{"formula": "GaCu2Ca2", "sg": "Immm", "xc": "DFT (r2SCAN)", "a-axis resistivity at room temperature [μΩ-cm]": 11, "ρb(300 K) [μΩ-cm]": 21, "electrical resistivity along the c axis at room temperature [μΩ-cm]": 50}